DFT results

tetragonal MnKO3 in P4mm, no. 99 by r2SCAN+U -> V/N 13 Å3/atom
WNi2P3 in P-6m2, (10-13) surface by RPBE -> RPBE ΔE$_{ads}$(*C) 1.88 eV, RPBE ΔE$_{ads}$(*O) -0.65 eV, RPBE adsorption energy of C relative to that of O 2.54 eV